crystal	space group	case	functional	remark	result	experiment
FeB-type HfSi	-	zirconium at the hafnium position (Zr_Hf), 1/16 substitution	PBE	-	density of electronic states g(E) within roughly 0.4 eV on either side of the Fermi level 0.287 states/eV per atom	-
zinc-blende AlAs	No. 216	(1 1 0) surface, t_film = 6.0 Å	r2SCAN	-	VBM depth below vacuum 5.60 eV	AlAs (F-43m): ionisation energy 6 eV
HfSnO4	Cmmm	F substituting for O (next to 2 Hf and 1 Sn), 1 in 16	SevenNet-0 (machine-learned potential)	-	substitution energy 0.45 eV	-
O5 Ta2	No. 65	neutral oxygen vacancy (V_O) (site 2 of 3), biaxially strained by -1% in the (001) plane, supercell of 28 atoms, tantalum-rich	PBEsol	-	ΔE_f 1.79 eV	-
Al6 W1 Zr1	No. 12	neutral zirconium-on-aluminum antisite defect (Zr_Al) (next to 8 Al, 2 W and 2 Zr), biaxially strained by +1% in the (001) plane (tetragonal {101}), cell of 24 atoms	PBE	-	density of electronic states g(E) within roughly 0.4 eV on either side of the Fermi level 0.280 states/eV per atom	-
trigonal Te	-	(10-11) surface, t_film = 14.8 Å	revPBE	doubtful: it includes the strain energy of another functional's geometry	surface energy 0.14 J m-2	-
S5 Se3 Sn4	-	nanosheet	PBE0@PBE	doubtful	conduction band minimum below the vacuum level 4.75 eV	-
Co1 Ni1 Si4	No. 123	iron at the cobalt position (Fe_Co), 1/4 substitution	r2SCAN	-	density of electronic states g(E) within roughly 0.4 eV on either side of the Fermi level 0.214 states/eV per atom	-